r2SCAN + T-matrix and Boltzmann transport run on ZnInGaO4 [R3m], Er_Zn, ordered model, q = +1, n_def = 1×10²⁰ cm⁻³, without phonon-carrier scattering (remark: this method missed its lab check on dopants that give free carriers; the defect's scattering is probably a little low; the real, disordered material conducts heat much less well) finished: c-axis lattice thermal conductivity κL at 300 K = 13.3 W/mK
rev-vdW-DF2 run on solid Lu(C9H19N2)(C5Me5)2 (C9H19N2 has SMILES CCC(=NC(C)C)[N-]C(C)C), molecular crystal, SG P21/c, 4 f.u./primitive cell, hypothetical packing modeled on the Y analog (remark: this method missed its lab check on differences between like compounds; this functional's sublimation energies depend on the pseudopotentials) finished: vibrationless sublimation energy Δ_subE at 0 K = 153.5 kJ/mol, estimated sublimation enthalpy ΔH_sub at 298 K (static ΔE_sub − 2RT) = 148.5 kJ/mol, E(unrelaxed isolated molecule) − E(crystal per molecule) = 158.4 kJ/mol, energy change upon gas-phase geometry optimization of a molecule extracted from the crystal = -4.9 kJ/mol